Simulation summary

We ran RPBE//rev-vdW-DF2 on dissociation of adsorbed SiH2CH3 into SiHCH3* and H* on Si-terminated C54 TiSi2(111) and found that its ETS − EIS, with the adsorbed reactant as initial state is 0.35 eV.